DFT results

With GGA-PBE, we obtain for the Al$_2$NP (11-20) surface (#156) (7.0 Å slab) a VBM depth below vacuum of 5.3 eV.
With EAM (force field), we obtain for the Fe$_2$Ni (0001) surface (#164) (4.9 Å slab) a surface energy σ of 1.9 J/m^2.
With PW91, we obtain for B2 HfCo (Pm-3m) (remark: doubtful) a spin polarization ratio near the Fermi energy of -1.49 %.
With r²SCAN, we obtain for the point defect $\mathrm{Rh_{Ru}}^{×}$ (next to 12 Ru) in RhRu$_3$ (#187) (Ru-rich case, periodic cell with 36 atoms) a ΔE$_f$ of 0.2 eV.